Crystal, Case, Functional, Remark, Result
the gas-phase oxidative addition Pt(CH3)2 + H2S → PtH(CH3)2(SH), -, ωB97X-D3(BJ), "a species has a lower, rearranged form; the path may end in a higher isomer of the product", "q(Pt) (Hirshfeld, product) 0.38 e"
gas-phase insertion Pt(CH3)2(cod) + SiHCl → Pt(SiHClCH3)(CH3)(cod), "cod: 1,5-cyclooctadiene", ωB97X-D3(BJ), -, "q(Pt) (Hirshfeld, product) 0.24 e; q(Si) (Hirshfeld, product) 0.19 e"